Compound & Space group & Theory & Result \\
\hline
Nb$_{3}$TiO$_{6}$ & R$\bar{3}$ & HSE & calculated smallest direct gap 1.53 eV; calculated band gap with SOC 1.36 eV \\
Ga$_{9}$As$_{8}$N & P1 & HSE & calculated band gap 0.73 eV \\
HfScLi$_{2}$N$_{3}$ & R3m & r²SCANh & formation energy -1.59 eV atom⁻¹ \\
Li2CuPO4 & Pmn21 & r²SCAN & formation energy -2.12 eV atom⁻¹ \\
triclinic Al3 S1 Se1 Te1 & P1 & the study of doping limits (r²SCAN+rVV10, against HSE06's band edges) & lowest Fermi level attainable by p-type doping, referenced to the VBM -0.32 eV \\
W$_{3}$Te$_{2}$S$_{4}$ & C2 & HSE & calculated smallest direct gap 1.61 eV \\
GeSiSe3 & P21/c & r²SCAN+D4 & shear modulus G 14 GPa; elastic modulus 34 GPa \\
AlCdMgSi$_{2}$N$_{5}$ & P1 & HSE & formation energy -1.03 eV atom⁻¹ \\